tetragonal KGdTa2O7 (space group P4/mmm, no. 123) by r2SCAN shifted to the HSE06 gap → refractive index at long wavelengths 1.94, electronic permittivity 3.77, refractive index at 589 nm 1.98, birefringence at long wavelengths 0.046, birefringence at 589 nm 0.042, Abbe number 35
Ca2La2Ru (space group P4/mmm) by r2SCAN meta-GGA → interband ε2 (0.5 eV) 57, interband ε2 (0.75 eV) 40, interband ε2 (1 eV) 33, interband ε2 (1.25 eV) 22, interband ε2 (1.5 eV) 20, interband ε2 (2 eV) 15
orthorhombic Nb5Ru6Pd (space group Immm, no. 71), Mössbauer signal from 99Ru nuclei by r2SCAN meta-GGA → mean isomer shift against Ru metal -0.04 mm/s
orthorhombic SbPO4 (space group Cmcm, no. 63) by r2SCAN shifted to the HSE06 gap → refractive index at long wavelengths 1.90, electronic permittivity 3.60, refractive index at 589 nm 1.94, birefringence at long wavelengths 0.073, birefringence at 589 nm 0.088, Abbe number 30
orthorhombic TaSe5 (space group Cmcm, no. 63) by r2SCAN+rVV10 → field gradient Vzz (Ta) 6.30 ×10²¹ V/m², field gradient's asymmetry (Ta) 0.86, quadrupole coupling size (Ta) 483 MHz, highest NQR line (Ta) 95.1 MHz
monoclinic CoO2 (space group C2/m, no. 12) by r2SCAN+U+rVV10 shifted to the HSE06 gap → refractive index at 589 nm (perpendicular to the ab plane) 2.61, refractive index at 589 nm (along a) 3.46, refractive index at 589 nm (along b) 3.48
trigonal ScPd3Ga2 (space group P-3m1, no. 164) by r2SCAN meta-GGA → interband ε2 (3 eV) 10, interband ε2 (5 eV) 8.8
PrCdGa (space group P-62m) by r2SCAN meta-GGA → reflectance (450 nm) 59 %, reflectance (550 nm) 60 %, reflectance (633 nm) 55 %, reflectance (650 nm) 55 %
Cu2AgZn3 (space group P4/mmm) by r2SCAN meta-GGA → colour CIELAB (L*) 86, colour CIELAB (a*) 18, colour CIELAB (b*) 22, colour CIELAB (C*) 28
Nb2FeSi2 (space group C2/m) by r2SCAN meta-GGA → elastic constant (C46) -2.3 GPa
tetragonal ZrTi2Ga2 (space group P4/mbm, no. 127) by r2SCAN meta-GGA → bulk modulus 113 GPa
orthorhombic Zr3IrPd (space group Cmcm, no. 63) by r2SCAN meta-GGA → formation energy -0.66 eV/atom
hexagonal Yb5CuSn3 (space group P63/mcm, no. 193) by r2SCAN meta-GGA → net magnetic moment 0.00 μB/atom
orthorhombic RhCu5Al6 (space group Cmmm, no. 65) by r2SCAN meta-GGA → bulk modulus 149 GPa
C13H11BrN2O (space group P-1) by r2SCAN+rVV10 → shear modulus 3.4 GPa, Young's modulus 9.4 GPa, Poisson ratio 0.36, density 1.75 g/cm³, hydrostatic bulk modulus 10.6 GPa, universal anisotropy index 9.1
triclinic Tl2PbCrCl6 (space group P-1, no. 2) by r2SCAN+U+rVV10 → mean electron effective mass 6.10 m_e